Simulation summary

crystal	system	theory	remark	harmonic frequency [cm⁻¹]
α-quartz SiO2(0001) with 9.7 geminal silanols per nm²	band of the O-H stretch of hydrogen-bonded OH bonded to Hf and Si (one mode per cell) at the reacting site after the step O-H* + HfCl4 → O-HfCl3* + HCl, 1.4 nm² cell	PBEsol	such values missed their lab check in r2SCAN+rVV10; the product may have lower forms	3020